Computed values

compound; case; functional; remark; result
the reaction CH3O* → HCHO* + H* on Co/Si-terminated CoSi2(110); -; optB88-vdW//rev-vdW-DF2; not checked against measurements; reaction energy (each species adsorbed separately) 0.28 eV
TiN(001)/a-SiO2/TiN(001) stack with 1.7 extra O atoms per nm²; "N atom (bonded to 5 Ti at 2.10 to 2.20 Å; in the electrode's outer plane) in a stack"; LAK ΔSCF on r²SCAN geometries; "atoms' shifts narrowly missed their lab check; one small model of the interface"; "core-level N 1s binding energy (from the Fermi level, calibrated to one measured line) 396.54 eV; core-level N 1s binding-energy shift (relative to the mean line inside the electrode) -0.62 eV"
Hf_Pt defect 4.6 Å below the Pt(111) surface; -; BEEF-vdW on rescaled rev-vdW-DF2 geometries; the same calculation in rev-vdW-DF2 missed its lab check on pure metals; substitution energy (Hf taken from solid Hf, Pt returned to solid Pt) -4.53 eV
reaction SiClBrI(g) + e⁻ → SiBrI⁺(g) + Cl(g) + 2e⁻; -; r²SCAN-D4//ωB97X-D3(BJ); not checked against measurements; thermochemical threshold energy at 0 K 11.88 eV
loss of one I atom from adsorbed CoI2 to the Al/Co-terminated CoAl(110) surface, leaving CoI* and I*; -; harmonic transition-state theory on rev-vdW-DF2; this method missed its lab check on barriers; "log10 of the forward rate constant in s⁻¹ (200 °C) 8.2; log10 of the forward rate constant in s⁻¹ (300 °C) 9.0; log10 of the forward rate constant in s⁻¹ (400 °C) 9.5"
Ge-doped antipolar orthorhombic Pbca Hf0.5Zr0.5O2 with 6.25% of the cation sites occupied by Ge; in-plane lattice fixed to the polar phase's (111) plane at -2% biaxial strain, most stable orientation of this phase, one Hf15Zr15Ge2O64 special quasirandom structure; HSE06 on r²SCAN+rVV10 geometries; not checked against measurements; calculated band gap (counting any defect levels) 5.22 eV
amorphous 5:1:6 indium-gallium-zinc oxide; "O atom (neighbours Zn at 1.91 Å (which has 4 O), Zn at 1.97 Å (4 O), Zn at 2.01 Å (5 O), In at 2.30 Å (6 O); 2.37 Å from the defect) with the most spin in its sphere at interstitial H (charge 0; as H on metal; nearest metals Zn at 1.6 Å, Zn at 1.8 Å, Zn at 2.4 Å, Zn at 3.2 Å and Zn at 3.3 Å)"; r2SCAN; "a learned potential made the glass; the structure isn't a minimum in HSE06; this form is never the stable one in HSE06"; "net s spin on the atom (in its PAW sphere) 0.005 electrons; net p spin on the atom (in its PAW sphere) 0.205 electrons"
a single Ru adatom on Cu(100) with Zr in a quarter of its top layer; -; r²SCAN+rVV10; "a lower site may have been missed; the adatom is metastable, as it's lower once it enters or rearranges the surface; probably depends on the cell's size; the added element's arrangement is assumed"; "distance to the nearest Zr atom (at its lowest site) 2.19 Å; height above the clean surface's outermost atom (at its lowest site) 1.20 Å; Bader charge (at its lowest site) -0.58 e; magnitude of its Hirshfeld spin moment (at its lowest site) 0.00 μB"